Calculated properties

Crystal, System, Method, Result
α-AlF3(11-20), "ligand transfer F* + BCl3 → Cl* + BFCl2, which hands Cl to a top Al atom (originally bonded to 5 F), surface area of 1.39 nm² per cell", r²SCAN+rVV10, length of the newly formed Cl-Al bond in the product 2.10 Å
clean AlN(0001) with a 2×2 Al-adatom reconstruction, "reaction HCl(g) → Cl* + H* (dissociative adsorption; Cl goes to the Al rest atom and H to the Al adatom) at an adatom and the nearest rest atom (bare Al and bare Al), A = 1.00 nm² per surface cell", r²SCAN+rVV10, Cl-Al bond length of the newly formed bond in the product 2.16 Å; H-Al bond length of the newly formed bond in the product 1.76 Å